Computed values

Q: What does r2SCAN give for hexagonal FeP2U2 [No. 194] (remark: the magnetic order is undecided)?
A: The max. atomic moment is 2.09 μB, the magnetization is 0.00 T and the Fermi-level spin polarization magnitude is 0.0 %.

Q: What does PBE give for tetragonal Ni2PdPt [No. 139]?
A: The max. atomic moment is 0.80 μB, the magnetization is 0.48 T, the Fermi-level spin polarization magnitude is 71 % and the E(lowest non-FM order) − E(FM) is 45 meV per magnetic atom.